Calculated properties

At the r2SCAN level, the (011) surface of Sc2O3 (Amm2) shows a specific surface energy of 0.94 J m⁻².
According to r2SCAN, the (001) surface of Tl2NiTiO6 (P21/c) has a specific surface energy of 1.04 J m⁻².
According to r2SCAN, the (111) surface of Pt5HgZn4 (P4/m) has a specific surface energy of 1.41 J m⁻².
According to r2SCAN, Ag1 Bi1 O6 Ti2 (10-11) (R3, #146) has a specific surface energy of 0.78 J m⁻².
According to r2SCAN, Sb1 Sn2 Te3 (01-13) (P-3m1, #164) has a specific surface energy of 0.09 J m⁻².
According to r2SCAN, C1 V2 (111) (Pnma, #62) has a specific surface energy of 3.21 J m⁻².
According to r2SCAN, O1 V1 (201) (Pmmn, #59) has a specific surface energy of 1.91 J m⁻².
At the r2SCAN level, In1 N1 Y2 (041) (Cmcm, #63) shows a specific surface energy of 1.19 J m⁻².
At the r2SCAN level, Be2 Co1 (11-21) (P-62m, #189) (remark: perhaps lowered by a distortion) shows a specific surface energy of 2.20 J m⁻².
At the r2SCAN level, B1 MgS (100) shows a specific surface energy of 0.49 J m⁻².
According to r2SCAN, As2 In2 Sr1 (10-11) (P6_3/mmc, #194) has a specific surface energy of 0.73 J m⁻².
At the r2SCAN+rVV10 level, Cd1 Mg2 Te3 (100) (Imm2, #44) shows a specific surface energy of 0.44 J m⁻².
At the r2SCAN level, Ba1 Ge1 Sn1 (010) (Pnma, #62) shows a specific surface energy of 0.43 J m⁻².
According to r2SCAN, Cd2 Cu4 Zn1 (02-21) (R-3, #148) has a specific surface energy of 1.28 J m⁻².
According to r2SCAN+rVV10, B1 Ir3 Y1 (221) (Pm-3m, #221) has a specific surface energy of 2.69 J m⁻².
At the r2SCAN+rVV10 level, Bi1 In4 Te2 (110) (I4_1/amd, #141) shows a specific surface energy of 0.36 J m⁻².